Calculated properties

| formula | space group | system | method | ionisation energy [eV] |
|---|---|---|---|---|
| AgCd2GaO4 | I-42m | (100) surface, 12.8 Å film | DFT-r2SCAN | 6.76 |